## MnP-type nickel monosilicide
PBEsol results
DOS within ~0.2 eV of EF: 0.256 states/eV per atom

## PtPdGe2 (P21/m, No. 11), ε = +3% along [010], all other strain components zero
PBEsol results
calculated band gap: 0.00 eV